Simulation summary

When MgNi2Ga (Fm-3m) is calculated with PBEsol+DMFT, the largest screened d-shell local moment in the paramagnetic phase is 0.076 μ_B, the largest instantaneous d-electron local moment is 0.926 μ_B and the quasiparticle mass enhancement factor m*/m$_{b}$ is 1.292.

We ran PBEsol+DMFT on ordered BaMnRhAs$_{1.5}$P$_{0.5}$ (C2) and found that its largest screened d-shell local moment in the paramagnetic phase is 1.325 μ_B, its largest instantaneous d-electron local moment is 2.403 μ_B and its quasiparticle mass enhancement factor m*/m$_{b}$ is 2.188.

We ran PBEsol+DMFT on RuNi$_{6}$Cu (P4/mmm) and found that its largest screened d-shell local moment in the paramagnetic phase is 0.409 μ_B, its largest instantaneous d-electron local moment is 1.578 μ_B and its quasiparticle mass enhancement factor m*/m$_{b}$ is 1.784.

When Sc3HfCo4 (Pmmm) (-1.5% biaxial strain in the (001) plane) is calculated with PBEsol+DMFT, the largest screened d-shell local moment in the paramagnetic phase is 0.261 μ_B, the largest instantaneous d-electron local moment is 1.419 μ_B and the quasiparticle mass enhancement factor m*/m$_{b}$ is 1.488.

When Co$_{3}$As (Pm$\bar{3}$n) is calculated with PBEsol+DMFT, the largest screened d-shell local moment in the paramagnetic phase is 0.744 μ_B, the largest instantaneous d-electron local moment is 1.550 μ_B and the quasiparticle mass enhancement factor m*/m$_{b}$ is 2.249.

We ran PBEsol+DMFT on MnRh$_{2}$In (P4/mmm) (+2% biaxial strain in the (001) plane, other dimensions held) and found that its largest screened d-shell local moment in the paramagnetic phase is 4.069 μ_B and its largest instantaneous d-electron local moment is 4.161 μ_B.

We ran PBEsol+DMFT on MnBi$_{2}$O$_{6}$ (P$\bar{3}$1m) (on the lattice of MgBi2O6) and found that its largest screened d-shell local moment in the paramagnetic phase is 3.158 μ_B and its largest instantaneous d-electron local moment is 3.380 μ_B.

When FeSO$_{4}$ (C2/c) (on the lattice of CuSO4) is calculated with PBEsol+DMFT, the largest screened d-shell local moment in the paramagnetic phase is 3.870 μ_B and the largest instantaneous d-electron local moment is 3.887 μ_B.

When Mn$_{3}$PtPdNi$_{7}$ (Pmmm) is calculated with PBEsol+DMFT, the largest screened d-shell local moment in the paramagnetic phase is 3.578 μ_B and the largest instantaneous d-electron local moment is 3.735 μ_B.

We ran PBEsol+DMFT on Co$_{4}$Pt$_{5}$Cu (P4/mmm) (+3% biaxial strain in the (001) plane, other dimensions held) and found that its largest screened d-shell local moment in the paramagnetic phase is 1.646 μ_B, its largest instantaneous d-electron local moment is 1.935 μ_B and its quasiparticle mass enhancement factor m*/m$_{b}$ is 3.947.

When Ir$_{3}$Fe$_{3}$Cu$_{2}$ (Cmmm) (-2.4% biaxial strain in the (001) plane) is calculated with PBEsol+DMFT, the largest screened d-shell local moment in the paramagnetic phase is 2.295 μ_B and the largest instantaneous d-electron local moment is 2.591 μ_B.

We ran PBEsol+DMFT on B2 FeSi (-1.5% uniaxial strain along [001]) and found that its largest screened d-shell local moment in the paramagnetic phase is 0.103 μ_B, its largest instantaneous d-electron local moment is 1.547 μ_B and its quasiparticle mass enhancement factor m*/m$_{b}$ is 1.291.

When Hf4TiPt3 (Cmmm) (on the lattice of Ta4TiPt3) is calculated with PBEsol+DMFT, the largest screened d-shell local moment in the paramagnetic phase is 0.196 μ_B, the largest instantaneous d-electron local moment is 1.587 μ_B and the quasiparticle mass enhancement factor m*/m$_{b}$ is 1.057.

When ZrMn2Cd3 (P4/mmm) is calculated with PBEsol+DMFT, the largest screened d-shell local moment in the paramagnetic phase is 3.551 μ_B and the largest instantaneous d-electron local moment is 3.659 μ_B.

We ran PBEsol+DMFT on Sc4IrCo3 (P4/mmm) and found that its largest screened d-shell local moment in the paramagnetic phase is 0.207 μ_B, its largest instantaneous d-electron local moment is 1.410 μ_B and its quasiparticle mass enhancement factor m*/m$_{b}$ is 1.424.

When CuPdSrGe2 (I-4m2, No. 119) is calculated with PBEsol+DMFT, the largest screened d-shell local moment in the paramagnetic phase is 0.025 μ_B, the largest instantaneous d-electron local moment is 0.692 μ_B and the quasiparticle mass enhancement factor m*/m$_{b}$ is 1.006.